DFT results

## Zr3Ru12AlC4 [P4/mmm], (001) surface
RPBE results
N adsorption energy (RPBE): -0.74 eV

## Ba4ZnInNb2O12 [P4/mmm, no. 123]
r2SCAN results
density: 6.56 g/cm3
energy above the lowest-energy combination of other phases: 46 meV per atom
cohesive energy: 5.72 eV/atom
electronic DOS g(EF): 0.36 per eV per atom

## Ta2O5 [C2/c]
r2SCAN results
ΔEf: -2.98 eV/atom
lab value: Ta2O5 (phase not stated): formation enthalpy -486 kcal/mol, or -3.011 eV/atom (298 K)

## Y3AgO6 [P-1, no. 2], (1-10) surface
r2SCAN results
ionization energy: 6.25 eV

## Zr2WRe3 [R-3]
r2SCAN results
magnetic moment: 0.00 μ_B/atom

## Ga2BAs3 [Cmc21, no. 36], (100) surface
r2SCAN results
γ_surf: 0.69 J/m²

## Ac2ScN3 [C2/c, no. 15]
HSE06 results
computed electronic band gap: 2.65 eV

## CaTh(AsO4)2 [I-4m2]
r2SCAN results
density: 5.45 g/cm3
cohesive energy: 5.55 eV/atom
lab value: Ca0.5Th0.5AsO4 (alloy, zircon, I41/amd): density 5.489 g/cm³ (X-ray density from lattice constants)